First-principles data

Compound, Space group, System, Functional, Remark, Zr-91 spin-dipolar hyperfine constant A_dip (A∥ = A_iso + 2A_dip) [MHz]
monoclinic ZrO2, P21/c, "Sc on Zr's site next to Ti on Zr's site, charge 0, spin 1/2, about C1 symmetry, nucleus: Zr with 7 O at 2.06 to 2.26 Å, 2.26 Å from the atom with the most spin", r²SCAN on HSE06 geometries, "a lower, rearranged state exists; the isotropic part lacks core polarization; in a test radical the isotropic part was over 25% off the all-electron value", 0.40